Computed values

Task: estimate the r2SCAN+rVV10 result for monoclinic YC3N5 [No. 8].
Answer: ρ 3.22 g cm⁻³ and E_coh per atom 6.16 eV/atom

Task: estimate the r2SCAN+rVV10 result for CoAu2Te5 [P-6m2].
Answer: calculated VBM–CBM gap 0.0 eV

Q: What does r2SCAN give for the (01-11) surface plane of trigonal NaNdF4 [No. 143]?
A: The surface energy σ is 0.8 J/m2.

Q: What does r2SCAN give for monoclinic MgNiAl5 [No. 10]?
A: The ρ is 3.21 g cm⁻³, the E_hull (compound itself excluded from the hull) is 39 meV/atom, the E_coh per atom is 3.68 eV/atom and the total density of states (TDOS) at E_F is 0.29 per eV per atom.